compound; system; method; remark; result
Si(SiH3)F2–SiH3 in aqueous solution; before any attack on the bond shown by the dash; B3LYP-D4/C-PCM; -; Si-Si distance (bond to the leaving group) 2.356 Å
gas-phase reaction WF5(OSiMe3) → WF5 + OSiMe3; -; ωB97M(2)//PBE0-D3(BJ); not checked against measurements; bond dissociation enthalpy at 298 K 460.7 kJ/mol
hydroxylated hexagonal La2O3(0001), with 10.0 OH per nm²; "reaction O-Hf(C5H5)(NMe2)2* + H2O → O-Hf(C5H5)(NMe2)(OH)* + HNMe2 (co-reactant's ligand exchange; following O-H* + HfCp(NMe2)3 → O-Hf(C5H5)(NMe2)2* + HNMe2; the grafted Hf is bonded to one O and one OH of the surface), 1.20 nm² cell"; RPBE//r2SCAN+rVV10; not checked against measurements; "adsorption energy before reaction (negative if bound) -0.32 eV; reaction energy (from the separated reactants to the adsorbed products, before desorption) -0.06 eV"
Sb in place of one Rh atom 2.2 Å below the stepped Rh(211) surface; -; r2SCAN+rVV10 on rescaled rev-vdW-DF2 geometries; "the same calculation in rev-vdW-DF2 missed its lab check on pure metals; the slab may have a lower magnetic state"; "substitution energy (Sb taken from gaseous SbH3 minus 3/2 H2, Rh returned to solid Rh) -2.11 eV; segregation energy (from the like site 4.5 Å deep, negative if this site is favored) -0.45 eV"